First-principles data

| formula | space group | system | functional | remark | result |
|---|---|---|---|---|---|
| orthorhombic BaSi2 | Pnma | N on Si's site, site 4c at 0.2 0.25 0.47 | r2SCAN with HSE06 band edges | further charges may be stable | E_ZPL (hole capture, initial charge -1) 1.10 eV; E_rel (h⁺ capture at q = -1) 0.48 eV; luminescence band maximum for radiative capture of a hole by the defect with charge -1 0.61 eV; FWHM at 300 K of the luminescence from hole capture by a centre of charge -1 0.38 eV |
| ordered Hg0.25Zn0.75Te | Pmn2_1 | antisite Te on the Hg sublattice (Te_{Hg}) | r2SCAN+rVV10 with HSE06 band edges | further charges may be stable | E_ZPL (hole capture, initial charge -2) 1.11 eV; E_rel (h⁺ capture at q = -2) 0.45 eV; luminescence band maximum for radiative capture of a hole by the defect with charge -2 0.65 eV; FWHM at 300 K of the luminescence from hole capture by a centre of charge -2 0.36 eV |
| YBiSe3 | P2_1/m | antisite Se on the Bi sublattice (Se_{Bi}) | r2SCAN+rVV10 with HSE06 band edges | - | zero-phonon transition energy for electron capture by the q = 0 defect 0.98 eV; lattice relaxation energy for electron capture by the 0 charge state 0.39 eV; average phonon energy for electron capture in charge state 0 18 meV; lower-bound Huang-Rhys factor for capture of an electron by the defect with charge 0 21.9; classical barrier height Eb for radiationless electron capture at defect charge 0 0.21 eV; PL peak position for radiative electron capture by the 0 charge state 0.58 eV |
| zircon-type calcium chromate(VI) | - | Li atom occupying a Ca lattice site (Li_{Ca}) | r2SCAN with HSE06 band edges | further charges may be stable | zero-phonon transition energy for electron capture by the q = 0 defect 2.46 eV; lattice relaxation energy for electron capture by the 0 charge state 0.56 eV; average phonon energy for electron capture in charge state 0 59 meV; lower-bound Huang-Rhys factor for capture of an electron by the defect with charge 0 9.6; classical barrier height Eb for radiationless electron capture at defect charge 0 1.59 eV; PL peak position for radiative electron capture by the 0 charge state 1.90 eV |